Computed values

formula, space group, functional, electron effective mass m* [m_0]
C14H16N2O6S2, "P21/c, No. 14", r2SCAN+rVV10, 11.00